First-principles data

Crystal & Space group & System & Method & Remark & Electron affinity (EA) [eV] \\
\hline
Mg3MnO4 & I4/mmm & (100) surface, 6.4 Å film & HSE12 & not the ground state; doubtful: this k-mesh is coarse for a metal & 1.45 \\